bare Ru(0001), surface Ru atom (bonded to H and 9 Ru; level with the adsorbate-free surface's top heavy atom; one of 2 alike) beside reacted SiHMe3 (split into C3H9Si (on Ru) and H (on Ru)), coverage 0.99 per nm² by r2SCAN ΔSCF on r2SCAN+rVV10 geometries (remark: its lab check passed, but had no case like this; other products may be lower) → Ru 3d5/2 binding energy (referenced to the Fermi level, calibrated to one measured line) 279.69 eV, EB(Ru 3d5/2) − EB(substrate Ru 3d5/2) -0.30 eV, initial-state contribution to the Ru 3d5/2 core-level shift relative to the substrate peak -0.23 eV, Ru 3d5/2 core-level shift from the substrate line (final-state part only) -0.07 eV